First-principles data

## YScB4 in P6/mmm
HSE06 hybrid DFT results
bulk modulus: 184 GPa

## Sn₂Ag₃Ni₃ in No. 187
SevenNet-l3i5 (machine-learned potential) results
bulk modulus: 110 GPa

## Cu₂LiSi in No. 225, at 15 GPa
PET-OMAD-S (machine-learned potential) results
bulk modulus: 176 GPa

## Au₅W in No. 155
EAM (force field) results
bulk modulus: 165 GPa

## Cu2CdGeS2Se2 in Fmm2
SevenNet-l3i5 (machine-learned potential) results
bulk modulus: 60 GPa

## Sr₆Te₄SSe in No. 12
PET-OMAD-S (machine-learned potential) results
bulk modulus: 38 GPa

## WTaMoRu in P4mm
SevenNet-l3i5 (machine-learned potential) results
bulk modulus: 265 GPa

## HfRu₄Si₃ in No. 229
DFT (PBEsol) results
bulk modulus: 261 GPa

## Mo₆Ta₂Zr in No. 162
DFT (PBEsol) results
bulk modulus: 233 GPa

## MgSiO₃ ilmenite
DFT (PBEsol) results
bulk modulus: 202 GPa
measured: bulk modulus 210 GPa (ilmenite, 298 K, adiabatic)

## Mg2B in P-3m1
DFT (PBEsol) results
bulk modulus: 66 GPa

## Hf₂TaS₂Se₄ in No. 156
rVV10 results
bulk modulus: 39 GPa

## SnTa in No. 198
PET-OMAD-S (machine-learned potential) results
bulk modulus: 152 GPa

## Al₃NbTi₂ in No. 65
HSE06 hybrid DFT results
bulk modulus: 134 GPa

## LiAuTe in F-43m
optB88-vdW results
bulk modulus: 50 GPa

## In₄Rh₃Ir in No. 229
PET-OMAD-S (machine-learned potential) results
bulk modulus: 164 GPa